Within r2SCAN, Sc6As5Te (space group C2/m) is found to have a computed E_gap of 0.0 eV.
Within r2SCAN, the (011) surface of Cs2O2 (space group Immm) is found to have a VBM depth below vacuum of 1.6 eV.
FeCo3Ge (space group R3m) was studied in r2SCAN, where its first-step sulfur uptake by weight of starting material equals 10.5 %.
As measured, Fe2O3 (α, corundum type, R-3c) has a band gap of 2.1 eV. Within PBEsol+DMFT at 600 K, paramagnetic, alpha-Fe2O3 (space group R-3c) (double counting: following, bands: pbesol, kelvin: 600) is found to have a PM-phase electronic gap within DMFT of 3.92 eV, a maximum persistent local magnetic moment along one axis in the paramagnetic state (DMFT) of 4.70 μ_B and a largest equal-time local moment along one axis in DMFT of 4.73 μ_B.
Sr2LaIrO6 (space group R-3) was studied in r2SCAN, where its E_f equals -2.5 eV atom⁻¹.
Nd3Ni2Sn7 (space group Cmmm) was studied in r2SCAN (remark: 4f levels left out), where its computed E_gap equals 0.0 eV.
MgNi4O8 (space group R-3m) was studied in r2SCAN+U, where its highest magnetic moment on any atom equals 1.70 μ_B, its magnetisation μ0M equals 0.00 T and its E(lowest non-FM order) − E(FM) equals -5 meV per magnetic atom.
Within HSE06, monoclinic BaBiO3 (space group C2/m) is found to have a computed minimum direct band gap of 1.77 eV.
MgCoGa(101) (space group P4_122) was studied in r2SCAN, where its surface energy equals 1.4 J m-2.
Within AFQMC on cohesion (with the RPA's size correction), MgIn2GeN4 (space group I-42m) is found to have an AFQMC cohesive energy of 4.16 eV atom⁻¹ and a correlation share of E_coh of 51.6 %.
Within r2SCAN, arsenopyrite-type RuSbTe (space group P21/c) is found to have an E_f of -0.4 eV atom⁻¹.
Ir3Si2(11-24) (space group P-6m2) was studied in r2SCAN (remark: perhaps lowered by a distortion), where its surface energy equals 0.8 J m-2.